formula & case & functional & remark & result \\
\hline
amorphous HfO$_2$ surface with 6.7 F atoms per nm² & MoCl5 adsorbed on a full inhibitor layer of (dimethylamino)trimethylsilane (bound by SiMe3(NMe2) + F* → C2H6N* + SiC3H9F; 2.5 per nm²), A = 1.19 nm² per cell & rev-vdW-DF2//r2SCAN+rVV10 & not checked against measurements; one patch of a glass that a learned potential made; the slab has a lower form & E$_{ads}$ of the molecule (negative = bound) -0.79 eV \\
clean Cu(110) & reaction Ru(tmm)(CO)3 → Ru(tmm)(CO)2* + CO* (Ru(tmm)(CO)3 = tricarbonyl(trimethylenemethane)ruthenium) at a full inhibitor layer of aniline (bound by aniline → C6H6N* + ½ H2; 3.7 per nm²), less one molecule per cell,, in-plane cell area 1.08 nm², pressure of the gas 10 Pa & transition-state theory on r2SCAN+rVV10 & not checked against measurements; the inhibitors move aside, over an unknown barrier; the top may be a constrained point on the way into the layer; with estimated vibrations & Arrhenius activation energy for reaction from the adsorbed state (250 °C) 0.61 eV; log10(A / s⁻¹) for the reaction from the adsorbed state at 250 °C 12.5; log10 k$_{fwd}$ (k$_{fwd}$ in s⁻¹, adsorbed reactant) at 250 °C 6.7; log10(k_−1/s⁻¹) for the reverse step at 250 °C 8.1; lg(r$_f$ / s⁻¹) per site, reverse reaction excluded, T = 250 °C 0.0 \\